First-principles data

* a-InGaZnO4 with 6.9 surface OH sites per nm², band of the bend of OH bonded to Ga and Ti (the higher in wavenumber of 2 such; one mode per cell) at the reacting site after the step O-H* + TiCl4 → O-TiCl3* + HCl, A_cell = 1.2 nm²: DFT (PBEsol) (remark: not checked against measurements; one small patch, and a learned potential made the glass; the product may have lower forms; rough, from few k-points) in-plane IR intensity per cell (x + y) 310 km/mol
* (101)-oriented alpha-cristobalite SiO2 with 4.9 Q3 Si-OH surface sites per nm², band of the Si-O stretch of OH bonded to Ru and Si (mixed with the bend of CH bonded to two C and Ru; one mode per cell) at the reacting site before the step O-Ru(C5H5)* + H2O + H2O → O-Ru(OH)* + CpH + H2O (earlier: RuCp2 binds at O-H and loses Cp as CpH), A_cell = 1.6 nm²: DFT (PBEsol) (remark: not checked against measurements) per-cell infrared absorption intensity for light polarized normal to the surface 59 km/mol
* pristine Ir(111) slab, band of the Ir-C stretch of CH3 bonded to Ir (one mode per cell) at the reacting site after the step GaMe3 → GaMe2* + Me*, A_cell = 1.0 nm²: rev-vdW-DF2 (remark: not checked against measurements; the product may have lower forms) per-cell infrared absorption intensity for light polarized normal to the surface 0.0 km/mol
* 4H-SiC(0001) surface with each topmost Si atom terminated by one OH group, band of the O-H stretch of hydrogen-bonded OH bonded to Si (3 modes per cell) at the reacting site before the step O-H* + SiMe3(NMe2) → O-SiMe3* + HNMe2, A_cell = 1.0 nm²: DFT (PBEsol) (remark: not checked against measurements; an idealized termination) per-cell infrared absorption intensity for light polarized normal to the surface 27 km/mol